Calculated properties

[ωB97X-D3(BJ)] gaseous Nb(SiMe3)Cl4⁻, doublet, anion of: tetrachloro(trimethylsilyl)niobium: lowest Hirshfeld spin population (N_α − N_β) on one Cl atom = 0.00, maximum Hirshfeld spin population on a single Cl atom = 0.07